Computed values

sodalite-type Li₄Be₃(PO₄)₃Cl; r²SCAN; mean Bader basin volume V_Bader of Li 3.3 Å³; mean Bader basin volume V_Bader of Be 1.3 Å³; mean Bader basin volume V_Bader of P 2.7 Å³; mean Bader basin volume V_Bader of O 16.0 Å³; mean Bader basin volume V_Bader of Cl 39.7 Å³
NiRh₅Ir₆ (No. 71); r²SCAN; Ni–Ir nearest-neighbor distance 2.67 Å; Rh–Ir nearest-neighbor distance 2.67 Å; Rh–Rh nearest-neighbor distance 2.68 Å